Calculated properties

When tetragonal Al3Ga2CuW2 (space group P-4m2, #115) is calculated with revTPSS, the density is 9.50 g/cm³ and the states at Fermi level is 0.13 per eV per atom.
We ran r2SCAN+rVV10 on monoclinic Au2SbAsTe2 (space group Cc, #9) and found that its density is 8.99 g/cm³, its energy above competing phases is 6 meV/atom and its cohesive energy is 3.16 eV/atom.
We ran DFT (PBEsol) on tetragonal Be2Pt2Mg (space group P42/mnm, #136) and found that its density is 11.79 g/cm³, its energy above competing phases is -44 meV/atom and its states at Fermi level is 0.26 per eV per atom.
When cubic germanium tetrabromide (GeBr4) (space group P-43m, #215) is calculated with r2SCAN+rVV10, the density is 3.77 g/cm³, the energy above competing phases is 30 meV/atom and the cohesive energy is 2.64 eV/atom.
We ran r2SCAN+rVV10 on LiBeP (space group Pnma) and found that its density is 2.10 g/cm³, its energy above competing phases is 16 meV/atom and its cohesive energy is 3.66 eV/atom. As measured, LiBeP (anti-PbFCl type, P4/nmm) has a density of 1.98 g/cm³.
We ran r2SCAN meta-GGA on tetragonal Co2KAs2 (space group I4/mmm, #139) and found that its density is 5.33 g/cm³, its energy above competing phases is -56 meV/atom, its cohesive energy is 3.57 eV/atom and its states at Fermi level is 0.36 per eV per atom.
We ran r2SCAN+U on rhombohedral Na6SrCaFe4P6O24 (space group R-3, #148) and found that its density is 3.43 g/cm³ and its energy above competing phases is 48 meV/atom.
When orthorhombic ScSI (space group Pmmn, #59) is calculated with r2SCAN meta-GGA, the density is 3.62 g/cm³, the energy above competing phases is -18 meV/atom and the cohesive energy is 4.63 eV/atom.
When Al2CO (space group Pna21) is calculated with r2SCAN meta-GGA, the density is 3.06 g/cm³, the energy above competing phases is 82 meV/atom and the cohesive energy is 5.84 eV/atom. Measurements on Al2CO (wurtzite type, P63mc) find a density of 3.09 g/cm³ (X-ray density, x-ray diffraction).
When monoclinic Sc3Gd5O12 (space group P21/c, #14) is calculated with r2SCAN meta-GGA, the density is 7.05 g/cm³, the energy above competing phases is 50 meV/atom and the cohesive energy is 7.05 eV/atom.
We ran r2SCAN+U on hexagonal copper orthoborate (Cu3(BO3)2) (space group P6/m, #175) and found that its density is 2.69 g/cm³ and its energy above competing phases is 137 meV/atom.
We ran r2SCAN meta-GGA on tetragonal TcMo2 (space group I4/mmm, #139) (nonmagnetic calculation) and found that its density is 10.53 g/cm³, its cohesive energy is 5.78 eV/atom and its states at Fermi level is 0.857 per eV per atom.
We ran r2SCAN+rVV10 on Ba6Y17InO32 (space group Pm) and found that its density is 5.79 g/cm³, its energy above competing phases is 45 meV/atom and its cohesive energy is 6.83 eV/atom.
We ran r2SCAN meta-GGA on tetragonal Rh2Co3Fe3 (space group P4/mmm, #123) and found that its density is 9.28 g/cm³, its energy above competing phases is 23 meV/atom, its cohesive energy is 5.03 eV/atom and its states at Fermi level is 0.56 per eV per atom.
We ran r2SCAN+rVV10 on tetragonal gallium arsenide (GaAs) (space group P42/mnm, #136) and found that its density is 5.06 g/cm³, its energy above competing phases is 94 meV/atom and its cohesive energy is 3.39 eV/atom. In experiments on GaAs (F-43m), the cohesive energy is 3.26 eV per atom. In experiments on GaAs (cubic, F-43m), the density is 5.31 g/cm³ (298 K).
We ran r2SCAN meta-GGA on cubic ZrRaO3 (space group Pm-3m, #221) and found that its density is 7.93 g/cm³, its energy above competing phases is -53 meV/atom and its cohesive energy is 6.65 eV/atom.
When CdGa2GeN4 (space group Pmn21) is calculated with r2SCAN+rVV10, the density is 6.51 g/cm³, the energy above competing phases is 19 meV/atom and the cohesive energy is 4.25 eV/atom.
When orthorhombic VZn2O4 (space group Imma, #74) is calculated with r2SCAN+U, the density is 5.52 g/cm³ and the energy above competing phases is 20 meV/atom. Measurements on VZn2O4 (Fd-3m) find a density of 5200 kg/m³.
We ran r2SCAN+rVV10 on trigonal LiNaTe6 (space group P3m1, #156) and found that its density is 5.64 g/cm³, its energy above competing phases is 21 meV/atom, its cohesive energy is 2.66 eV/atom and its states at Fermi level is 0.35 per eV per atom.
When Cs2W3Mo3Te3Se3 (space group P-6) is calculated with r2SCAN+rVV10, the density is 7.40 g/cm³.
When Li2BaTb3ScTe6 (space group R3m) is calculated with r2SCAN meta-GGA, the density is 6.34 g/cm³, the energy above competing phases is 58 meV/atom and the states at Fermi level is 0.39 per eV per atom.
When rhombohedral Ni3MgO7 (space group R-3, #148) is calculated with r2SCAN+U, the density is 4.61 g/cm³ and the energy above competing phases is 127 meV/atom.
We ran r2SCAN meta-GGA on monoclinic germanium dioxide (GeO2) (space group C2/c, #15) and found that its density is 4.39 g/cm³, its energy above competing phases is 108 meV/atom and its cohesive energy is 4.90 eV/atom. Experiment gives GeO2 (amorphous, glass) a density of 3.65 g/cm³. Experiment gives GeO2 (rutile, P42/mnm) a cohesive energy of 340.9 kcal/mol.
We ran r2SCAN+rVV10 on trigonal NiTa2S6 (space group P-3m1, #164) and found that its density is 6.10 g/cm³, its energy above competing phases is 61 meV/atom, its cohesive energy is 5.37 eV/atom and its states at Fermi level is 0.43 per eV per atom.
We ran r2SCAN meta-GGA on hexagonal NbTaN2 (space group P-6, #174) and found that its density is 11.00 g/cm³, its energy above competing phases is -1 meV/atom, its cohesive energy is 7.32 eV/atom and its states at Fermi level is 0.11 per eV per atom.
We ran DFT (PBEsol) on tetragonal ScSiSe (space group P4/nmm, #129) and found that its density is 4.67 g/cm³, its energy above competing phases is 73 meV/atom and its states at Fermi level is 0.41 per eV per atom.
We ran r2SCAN meta-GGA on hexagonal chromium nitride (CrN) (space group P-6m2, #187) and found that its density is 6.46 g/cm³, its energy above competing phases is 333 meV/atom, its cohesive energy is 4.67 eV/atom and its states at Fermi level is 0.37 per eV per atom. Experimentally, CrN (NaCl type, Fm-3m) has a cohesive energy of 5.14 eV per atom. Experimentally, CrN (fcc, Fm-3m) has a density of 6.14 g/cm³.
When Tc4GeSi (space group P4/mmm) is calculated with DFT (PBEsol), the density is 10.16 g/cm³, the energy above competing phases is 3 meV/atom and the states at Fermi level is 0.50 per eV per atom.
We ran r2SCAN+rVV10 on monoclinic Cs2OTe2 (space group Cc, #9) and found that its density is 4.67 g/cm³ and its cohesive energy is 2.98 eV/atom.
We ran r2SCAN meta-GGA on monoclinic AlCdKTe3 (space group C2/c, #15) and found that its density is 4.33 g/cm³, its energy above competing phases is 8 meV/atom and its cohesive energy is 2.88 eV/atom.
We ran r2SCAN+rVV10 on K2Cu2SeS (space group P-6m2) and found that its density is 3.92 g/cm³, its energy above competing phases is 29 meV/atom and its cohesive energy is 3.46 eV/atom.
We ran r2SCAN meta-GGA on monoclinic BiKP2S6 (space group P21, #4) and found that its density is 3.33 g/cm³, its energy above competing phases is -17 meV/atom and its cohesive energy is 3.39 eV/atom.